Simulation summary

initially bare tetragonal SrTiO3(001), TiO2-ended, after adsorbing 5.0 HCl per nm², 1.21 nm² cell by r2SCAN+rVV10 (remark: a rebuilt layer, which a real surface needn't reach; from a provisional projection) -> mean ICOHP of the intact back bonds to Sr, Ti before the modification (surface O bonded to 1 H of the added atoms) -2.66 eV, mean ICOHP of the intact back bonds to Sr, Ti after the modification (surface O bonded to 1 H of the added atoms) -1.53 eV